DFT results

At the r2SCAN meta-GGA level, Ti2GeSi3 (space group P2/c) (+3% biaxial strain in the (001) plane) shows a N(E) within ~0.4 eV of EF of 0.341 states/eV per atom, a total energy per atom referenced to zero strain of 21.68 meV/atom and a ⟨σ∥⟩ (tension positive) of 7.404 GPa. According to MACE-MPA-0 (machine-learned potential), AlPN2 (space group #51) (remark: doubtful: it includes the strain energy of another functional's geometry) has a formation energy of -0.16 eV/atom. According to DFT (PBEsol), RuSi (space group F-43m) (remark: doubtful: it includes the strain energy of another functional's geometry) has a formation energy of 0.38 eV/atom. As measured, RuSi (phase not stated) has a formation enthalpy of -67 kJ/mol (298 K). According to DFT (PBE), zinc-blende InAs (space group #216) (under uniaxial strain of -1.5% in the [111] direction) has a min. optical phonon freq. at Γ (imag. as negative) of 202.8 cm⁻¹. At the DFT-LDA level, PbCdS2 (space group #123) shows a N(E) within ~0.2 eV of EF of 0.153 states/eV per atom, an average vF of 6.771 10⁵ m/s, an isotropic shear modulus μ (Hill approximation) of 34.54 GPa, a VRH Young's modulus of 89.61 GPa, a single-crystal elastic constant C11 of 117.4 GPa and a single-crystal elastic constant C12 of 74.53 GPa. At the MACE-MPA-0 (machine-learned potential) level, Y3Sc2GaN6 (space group P3m1) (+1.6% biaxial strain in the (11-20) plane) shows a volume of 13.1 Å^3/atom. At the PBE+U level, Rb2FeSi2O6 (space group #20) shows a volume of 16.4 Å^3/atom. According to HSEsol, MnTe (space group #63) has a maximum spin magnetic moment on a single atom of 4.286 μ_B. Measurements on MnTe (NiAs type, P63/mmc) find an ordered moment of 5 μB (for Mn). At the DFT (PBE) level, TiSiC2 (space group #160) shows a hole eff. mass (directional harmonic avg.) of 1.411 m₀, an isotropic shear modulus μ (Hill approximation) of 69.01 GPa, a VRH Young's modulus of 183.5 GPa, a single-crystal elastic constant C11 of 336.8 GPa and a single-crystal elastic constant C12 of 103.0 GPa. At the r²SCAN+rVV10 level, WS2 (space group #166) shows a N(E) within ~0.2 eV of EF of 0.332 states/eV per atom and an average vF of 4.766 10⁵ m/s. According to GLLB-SC, ScAl2N3 (space group Cm) has a calculated band-gap energy of 5.85 eV. At the DFT (PBEsol) level, Al5P2As3 (space group I-4m2) (+1% uniaxial strain along [100]) shows a total energy per atom referenced to zero strain of 0.729 meV/atom and a σ_uniaxial (tensile > 0) of 1.097 GPa. At the DFT-LDA level, ZrTaSi4 (space group #22) shows a N(E) within ~0.2 eV of EF of 0.215 states/eV per atom. According to WC, NaCl-type YSe ((001) in-plane biaxial strain of -1.2%) has a N(E) within ~0.2 eV of EF of 0.500 states/eV per atom and an average vF of 8.290 10⁵ m/s. According to DFT (PBE), La2MoSbS2 (space group P-4m2) has a density of 6.222 g/cm^3, an average nearest-neighbour interatomic distance of 2.870 Å, an a-axis lattice constant of 3.981 Å, a length of lattice vector c of 9.423 Å and an average nearest-neighbor distance at the 4-coordinate S site of 2.897 Å. At the MACE-MPA-0 (machine-learned potential) level, Cs2AuPI6 (space group #123) shows a volume of 40.2 Å^3/atom. According to r2SCAN meta-GGA, La2ScAlO6 (space group #87) ((001) in-plane biaxial strain of -0.8%) has a CBM effective mass of 0.66 m₀. At the LDA (VWN) level, Mo2N (space group #166) shows a N(E) within ~0.2 eV of EF of 0.572 states/eV per atom and an average vF of 4.073 10⁵ m/s. At the DFT (PBEsol) level, ZrSnSi2O8 (space group #6) shows an average nearest-neighbor distance at the 4-coordinate Sn site of 2.001 Å. According to PBE+D3(BJ), TaSe2 (space group #166) has a c-axis resistivity scaling figure of merit (ρ0λ) of 42.04 10⁻¹⁶ Ω m². According to DFT (PBE), BaPtGe (space group #198) has a formation energy of -0.89 eV/atom. At the r2SCAN meta-GGA level, Sr4CuCoN4 (space group #12) (+1% (001) biaxial strain, out-of-plane dimension fixed) shows a total energy per atom referenced to zero strain of 1.853 meV/atom and a ⟨σ∥⟩ (tension positive) of 1.788 GPa. According to bond-order (force field), Cd3SeTe2 (space group C222) (-4.5% biaxial strain in the (100) plane) (remark: doubtful: it relaxed to a cell whose proportions differ from the given one's by over 8%) has a total energy per atom referenced to zero strain of 33.28 meV/atom and a ⟨σ∥⟩ (tension positive) of -4.117 GPa. According to r2SCAN meta-GGA, a two-dimensional crystal of SnPt2S2Te3Se (uniaxially strained by +2.4% along a shortest lattice vector) (remark: doubtful) has an IP of 5.57 eV.